Nd6OsO12 (R-3), (0001) surface by band alignment (HSE06, as a correction to r2SCAN) (remark: 4f levels left out) => barrier height for electron injection from InP (HSE06) 0.18 eV, hole barrier height Φh from InP (HSE06) -0.10 eV, HSE06 barrier min(Φe, Φh) for injection from InP at the most stable surface -0.10 eV
triclinic BaLa7Mg5Nb3O24 (P1), (100) surface, against: InP by band alignment (HSE06, as a correction to r2SCAN) => barrier height for electron injection from InP (HSE06) 2.66 eV, hole barrier height Φh from InP (HSE06) 0.83 eV, HSE06 limiting barrier height for carriers from InP 0.83 eV